DFT results

Formula & Symmetry & System & Functional & net magnetic moment μ [Bohr magnetons per atom] \\
\hline
Co & - & (111) film, about 10 Å thick & PBEsol & 1.67 \\
Cu2Sb-type diiron arsenide & - & - & r²SCAN & 1.74 \\
NbTiO$_4$ & I$\bar{4}$m2, No. 119 & (100) face, 5.9 Å film & PBEsol & 0.04 \\
CoAg3 & Pm-3m & - & LDA & 0.35 \\